With transition-state theory on optB88-vdW//r²SCAN+rVV10, we obtain for tricarbonyl(trimethylenemethane)ruthenium adsorbed on a full inhibitor layer of butylphosphonic acid (bound by BuPO3H2 → PC4H10O3* + H*; 2.8 per nm²), less one molecule per cell, on wurtzite CoO(0001) with 5.7 bridging OH per nm² (a model of cobalt's native oxide) (1.40 nm² cell, gas at 10 Pa) (remark: not checked against measurements; this method nearly closes the oxide's gap; with estimated vibrations) a log10 θeq of the intact molecule at 250 °C, neglecting reactions of -2.9.

With transition-state theory on r²SCAN+rVV10, we obtain for MoF6 adsorbed on unpassivated (111)-oriented CoSi2 with a terminal Si-Co-Si trilayer (surface cell area 1.10 nm², p = 10 Pa) (remark: not checked against measurements; includes a rearrangement of the surface; the adsorbed molecule has a nearly broken bond) a log10 θeq of the intact molecule at 250 °C, neglecting reactions of 0.0.

With transition-state theory on r²SCAN+rVV10, we obtain for AlCl3 adsorbed on a full inhibitor layer of aniline (bound by aniline → C6H6N* + ½ H2; 2.7 per nm²) on clean W(110) surface (surface cell area 1.48 nm², p = 10 Pa) (remark: not checked against measurements; with estimated vibrations) a log10 θeq of the intact molecule at 250 °C, neglecting reactions of 0.0.

With transition-state theory on r²SCAN+rVV10, we obtain for RuO4 adsorbed on a full inhibitor layer of butyl(dimethylamino)dimethylsilane (bound by SiMe2(nBu)(NMe2) → SiC8H20N* + ½ H2; 1.3 per nm²) on clean Cu(111) surface (surface cell area 1.48 nm², p = 10 Pa) (remark: not checked against measurements; with estimated vibrations) a log10 θeq of the intact molecule at 250 °C, neglecting reactions of 0.0.

With transition-state theory on r²SCAN+rVV10, we obtain for butanethiol adsorbed on (-111) facet of monoclinic HfO2 bearing 2.3 terminal and 2.3 bridging hydroxyl (OH) groups per square nanometer (surface cell area 1.31 nm², p = 10 Pa) (remark: not checked against measurements) a log10 θeq of the intact molecule at 250 °C, neglecting reactions of -2.5.

With transition-state theory on r²SCAN+rVV10, we obtain for tetrakis(dimethylamido)hafnium adsorbed on a full inhibitor layer of phenol (bound by phenol → C6H5O* + ½ H2; 2.5 per nm²) on clean Ru(0001) surface (surface cell area 1.57 nm², p = 10 Pa) (remark: not checked against measurements; with estimated vibrations) a log10 θeq of the intact molecule at 250 °C, neglecting reactions of -7.1.

With transition-state theory on rev-vdW-DF2//r²SCAN+rVV10, we obtain for H2 adsorbed on AlN(0001), with NH2 on three in four of the top Al atoms and NH3 on the rest, carrying the product of N-H* + Ru(acac)2(CO)2 → N-Ru(acac)(CO)2* + Hacac (surface cell area 1.00 nm², p = 10 Pa) (remark: not checked against measurements; the polar slab has an unscreened field; the precursor's own reaction is doubtful) a log10 θeq of the intact molecule at 250 °C, neglecting reactions of -8.0.

Calculations on MoO2Cl2 adsorbed on a full inhibitor layer of octylphosphonic acid (bound by OctPO3H2 → PC8H18O3* + ½ H2; 5.0 per nm²) on clean TiN(100) (surface cell area 1.78 nm², p = 10 Pa) with transition-state theory on optB88-vdW//r²SCAN+rVV10 (remark: not checked against measurements; with estimated vibrations) yield a log10 θeq of the intact molecule at 400 °C, neglecting reactions of -9.5.

Calculations on methoxo(methyl)bis(methylcyclopentadienyl)hafnium adsorbed on clean Pt(111) surface (surface cell area 1.07 nm², p = 10 Pa) with transition-state theory on r²SCAN+rVV10 (remark: its electronic state is in doubt) yield a log10 θeq of the intact molecule at 250 °C, neglecting reactions of 0.0.

With transition-state theory on optB88-vdW//r²SCAN+rVV10, we obtain for H2 adsorbed on a full inhibitor layer of pyridine (bound by pyridine → C5H4N* + H*; 3.8 per nm²) on bare C54-phase TiSi2(001) (surface cell area 1.57 nm², p = 10 Pa) (remark: r2SCAN+rVV10 missed its lab check on layers' densities and losses; may be too slow, as its settled product isn't used; the slab has a lower form) a log10 θeq of the intact molecule at 250 °C, neglecting reactions of -10.2.

With transition-state theory on optB88-vdW//r²SCAN+rVV10, we obtain for tris(tert-butoxy)(hydroxy)silane adsorbed on a full inhibitor layer of (dimethylamino)trimethylsilane (bound by SiMe3(NMe2) + H* → SiC3H9* + C2H7N; 0.7 per nm²) on methylated a-SiO2 slab modeling SiOCH, bearing 2.8 Si-CH3 groups and 1.4 OH groups per nm² (surface cell area 1.45 nm², p = 10 Pa) (remark: not checked against measurements; one patch of a glass that a learned potential made; the slab may have a lower form; with estimated vibrations) a log10 θeq of the intact molecule at 250 °C, neglecting reactions of -4.3.

With transition-state theory on HSE06-D3(BJ)//r²SCAN+rVV10, we obtain for MoO2Cl2 adsorbed on a full inhibitor layer of aniline (bound by aniline + OH* → C6H6N* + H2O; 4.9 per nm²), less one molecule per cell, on wurtzite ZnO(0001) surface hydroxylated with 5.6 OH/nm² at bridging sites (surface cell area 1.44 nm², p = 10 Pa) (remark: not checked against measurements; the polar slab has an unscreened field; with estimated vibrations) a log10 θeq of the intact molecule at 400 °C, neglecting reactions of -9.0.